DFT results

Formula; Symmetry; System; Method; Defect formation energy [eV]
Ge2 W1; I4/mmm, no. 139; neutral vacant W site, W-rich; r²SCAN; 1.25